Computed values

Calculations on BaSc₂S₄ [No. 62] with r2SCAN yield an electrons per atom (filled shells, Ba 5p) of 6.0, a band centre from the valence band top (filled shells, Ba 5p) of -12.03 eV, an electrons per atom (filled shells, Sc 3d) of 1.6, an electrons per atom (filled shells, S 3p) of 5.0 and a band centre from the valence band top (filled shells, S 3p) of -1.99 eV.